DFT results

r2SCAN+rVV10 run on clean (2×2)-reconstructed GaN(000-1) with gallium adatoms, reaction Ga(CH3)3(g) → Ga(CH3)2* + CH3* (dissociative adsorption; Ga(CH3)2 goes to the N rest atom and CH3 to the Ga adatom) at an adatom and the nearest rest atom (bare Ga and bare N), cell cross-section 1.05 nm² parallel to the surface finished: R(Ga-N) in the transition-state geometry, new bond = 2.00 Å, R(C-Ga) in the transition-state geometry, new bond = 2.37 Å, TS bond length of the Ga–C bond that is cleaved = 2.11 Å, lower bound on the imaginary frequency of the transition state = 190 cm⁻¹
r2SCAN+rVV10 run on GaN (10-10) (clean, 1 In in nearest like top-layer site not bonded to reaction site), reaction Ga(CH3)3(g) → Ga(CH3)2* + CH3* (dissociative adsorption; Ga(CH3)2 goes to the N atom and CH3 to the Ga atom) at two bonded surface atoms (bare Ga and bare N), cell cross-section 1.32 nm² parallel to the surface finished: R(Ga-N) in the transition-state geometry, new bond = 2.06 Å, R(C-Ga) in the transition-state geometry, new bond = 2.84 Å, TS bond length of the Ga–C bond that is cleaved = 2.08 Å, lower bound on the imaginary frequency of the transition state = 62 cm⁻¹